## cesium yttrium cadmium selenide CsYCdSe3 (Cmcm)
r2SCAN+rVV10 results
remark: without LO-TO splitting
ω_max(Γ): 218 1/cm

## CsIO3 (R3m)
HSE06 results
remark: without LO-TO splitting
ω_max(Γ): 805 1/cm

## NaZnP (P63/mmc)
r2SCAN+rVV10 results
remark: without LO-TO splitting
ω_max(Γ): 349 1/cm

## vanadium rhenium oxide VReO6 (C2)
r2SCAN results
remark: without LO-TO splitting
ω_max(Γ): 1040 1/cm

## Cs2WO4 (cesium tungstate) (Pnma)
r2SCAN results
remark: without LO-TO splitting
ω_max(Γ): 938 1/cm

## BaGa2SnSe6 (P1)
r2SCAN results
remark: without LO-TO splitting
ω_max(Γ): 266 1/cm

## TbScO3 (terbium scandate) (Pnma)
r2SCAN results
remark: without LO-TO splitting
ω_max(Γ): 669 1/cm

## Sr2H3Br (P-3m1)
r2SCAN results
remark: without LO-TO splitting
ω_max(Γ): 1015 1/cm

## BaMgB2O5 (C2)
r2SCAN+rVV10 results
remark: without LO-TO splitting
ω_max(Γ): 1378 1/cm

## thorium beryllium carbide ThBe2C2 (P-3m1)
HSE06+D3 results
remark: without LO-TO splitting
ω_max(Γ): 771 1/cm

## MgIn2S4 (magnesium indium sulfide) (Fd-3m)
r2SCAN results
remark: without LO-TO splitting
ω_max(Γ): 354 1/cm

## Sb3O3(BO3) (P6_3/m)
r2SCAN results
remark: without LO-TO splitting
ω_max(Γ): 1294 1/cm

## ordered In0.5Al0.5Te (Pmn2_1)
r2SCAN+rVV10 results
remark: without LO-TO splitting
ω_max(Γ): 332 1/cm

## rubidium uranium titanium oxide Rb2UTiO6 (R3m)
r2SCAN results
remark: without LO-TO splitting
ω_max(Γ): 779 1/cm

## rubidium lithium gallium oxide Rb2Li3GaO4 (Ibam)
r2SCAN results
remark: without LO-TO splitting
ω_max(Γ): 662 1/cm

## InC2N3 (P-1)
r2SCAN+rVV10 results
remark: without LO-TO splitting
ω_max(Γ): 2290 1/cm